Task: estimate the r2SCAN meta-GGA result for CoMo (space group Pm-3m) (remark: not the ground state).
Answer: bulk modulus K 238 GPa